Computed values

Q: What does GGA-PBEsol give for GeZrO$_4$ in P$\bar{4}$m2, No. 115 (at the lattice parameters of HfZrO$_4$)?
A: The calculated bandgap energy is 0.27 eV.

Task: estimate the GGA-PBE result for Ti3P2S3 in P-62m (-1% biaxial strain in the (0001) plane).
Answer: D(E) averaged from about 0.2 eV below to about 0.2 eV above E$_F$ 0.297 states/eV per atom, E(ε) − E(0) 3.295 meV per atom and half-trace of the in-plane stress tensor (compression negative) -3.038 GPa

Task: estimate the MACE-MPA-0 (machine-learned potential) result for Hg$_6$S$_5$Se in P3m1, No. 156 (remark: without LO-TO splitting).
Answer: maximum zone-center phonon frequency (no LO-TO splitting) 258 cm^-1

Q: What does GW (G0W0@PBE) give for Be$_4$Se$_3$S in P$\bar{4}$3m, No. 215 (ε$_{biax}$ = -2% in the (111) plane)?
A: The calculated smallest valence-to-conduction band gap at the same k-point is 3.514 eV.